At the HSE06 on r2SCAN geometries level, an O atom (bonded to 4 Zn; 2.97 Å from the defect) (the higher in coupling of 2 such) at an O vacancy holding one H (charge +1; as H on metal; the missing O was bonded to 4 Zn; nearest metals Zn at 1.9 Å, Zn at 2.0 Å, Zn at 2.0 Å, Zn at 2.6 Å and In at 3.0 Å) in amorphous ternary oxide containing indium and zinc in a mole ratio of 1 to 5 (remark: such values missed their lab check; a learned potential made the glass) shows a quadrupole coupling C_Q of ¹⁷O of 1.28 MHz.

According to DFT-r2SCAN, an O atom (bonded to 1 In and 2 Ga; 3.44 Å from the defect) at interstitial H (charge +1; as a hydroxyl; nearest metals In at 2.6 Å, In at 2.8 Å, In at 2.8 Å, Ga at 3.3 Å and In at 3.6 Å) in amorphous ternary oxide containing indium and gallium in a mole ratio of 2 to 1 (remark: not checked against measurements; a learned potential made the glass; without the cell's charged background, about 0.2 eV higher per unit of positive charge; with the core hole its sign may differ) has an initial-state O 1s binding-energy shift (relative to its element's mean in the defect-free film) of -0.43 eV and an initial-state O 1s binding-energy shift (relative to the same atom without the defect) of -0.32 eV.

According to DFT-r2SCAN, N on O's site next to Sr on La's site in rhombohedral LaAlO3 (space group R-3c) (charge +2, C1 symmetry, local vibrational mode: the 3rd highest of 3 found about its light atoms) (remark: may lie within the host's longitudinal optical band) has a share of the mode's kinetic energy (on the defect's N) of 0.40, a share of the mode's kinetic energy (on an O 1.46 Å from the defect's N) of 0.14, a share of the mode's kinetic energy (on an Al 1.83 Å from the defect's N) of 0.11, a share of the mode's kinetic energy (on a nearby O) of 0.07 and an angle of the motion from the c axis (for the defect's N) of 53 degrees.

At the DFT-r2SCAN level, F on O's site next to Ta on Hf's site in HfZrO4 (space group Pc) (polar orthorhombic phase, Hf and Zr in alternate (001) planes, charge -2, on the O site with 2 Hf at 2.13 to 2.25 Å and 2 Zr at 2.13 to 2.26 Å, atom: Hf with 6 O at 2.05 to 2.21 Å and 1 F at 2.18 Å, 2.2 Å from the defect) shows a Bader charge of Hf (ground state) of 2.66 e and a change in the Bader charge of Hf (from the perfect crystal) of 0.00 e.

According to r2SCAN+rVV10//rev-vdW-DF2, the bond scission step Ni(CH<sub>2</sub>CHCH<sub>2</sub>)<sub>2</sub>* → Ni(CH<sub>2</sub>CHCH<sub>2</sub>)(CH<sub>2</sub>CHCH)* + H* on the Ni/Si-terminated (111) facet of NiSi decorated with Ni adatoms at 7.8 nm⁻² (1.16 nm² of surface per periodic cell) (remark: the same calculation in rev-vdW-DF2 missed its lab check on clean surfaces' barriers; the barrier may be far too high, as the path may not begin at the reactant's lowest pose; a lower path, on which other bonds change too, may exist) has an energy of the transition state relative to the gas-phase reactant of -3.37 eV.

At the HSE06+rVV10 on r2SCAN+rVV10 geometries level, single Ca atom on freestanding 1T-SnS<sub>2</sub> monolayer with two S vacancies at nearest sites on opposite faces (remark: the same calculation in r2SCAN+rVV10 missed its lab check; may not be converged) shows an energy relative to the free atom (at the transition state for passing through) of -2.17 eV and an energy relative to an adatom on the pristine sheet (at the transition state for passing through) of 1.63 eV.

According to DFT-HSE06, substitutional Ga on the Al site near the interface of Al<sub>2</sub>O<sub>3</sub> on cation-terminated In<sub>0.5</sub>Ga<sub>0.5</sub>As(001) (1.6 Å into the amorphous Al2O3 from interface 2, the lower cation-terminated (001) face of In0.5Ga0.5As against Al2O3, at a site bonded to 4 O) (remark: one site in one model) has a net spin moment (charge state 0) of 0.00 μB, a length of the Ga atom's shortest bond, to O (charge state 0) of 1.836 Å and an intrinsic atomic orbital (IAO) charge of the Ga atom (charge state 0) of 1.14 e.

According to DFT-r2SCAN, an In atom (bonded to 4 O and 1 H; to 5 O without the defect; 1.99 Å from the defect) at an O vacancy holding one H (charge +1; as H on metal; the missing O was bonded to 2 In and 1 Ga; nearest metals Ga at 1.8 Å, In at 2.1 Å, In at 2.6 Å, In at 3.2 Å and In at 3.7 Å) in amorphous multicomponent oxide with In, Ga and Zn cations in a mole ratio of 3:1:1 (remark: such values missed their lab check, which had only other elements; a learned potential made the glass) has a quadrupole coupling C_Q of ¹¹⁵In of -293 MHz and a field-gradient asymmetry η of 0.16.